Calculated properties

TlV2O4(IO3)3 (Ima2) / r²SCAN+rVV10 / formation energy -1.20 eV/atom
BaSrNi2O4 (C2/m) / r²SCAN / formation energy -1.82 eV/atom
RbAgBr2 (Cmcm) / r²SCAN+rVV10 / formation energy -1.21 eV/atom
Pb3(AsO4)2 (Cm) / GGA-PBE / formation energy -1.28 eV/atom [observed: Pb3(AsO4)2 (phase not stated): formation enthalpy = -1780.2 kJ/mol (single crystal, 298.15 K)]
KTl2AlF6 (Fm-3m) / r²SCAN / formation energy -2.98 eV/atom
Cu3Pd4O8 (Immm) / r²SCAN / formation energy -0.60 eV/atom
Co2Pt (Immm) / r²SCAN / formation energy -0.05 eV/atom
Si16Sb8As30Te9 (P-3) / r²SCAN+rVV10 / formation energy -0.07 eV/atom
LaCo4Si2B2 (P-4) / GGA-PBE / formation energy -0.39 eV/atom
dolomite-type SrSn(BO3)2 / GGA-PBE / formation energy -2.40 eV/atom
Cd(OH)2 (Cm) / r²SCAN+rVV10 / formation energy -1.19 eV/atom [observed: Cd(OH)2 (P-3m1): formation enthalpy = -133.26 kcal/mol (298 K)]
sodium lanthanum sulfide (R-3m) / r²SCAN+rVV10 / formation energy -2.13 eV/atom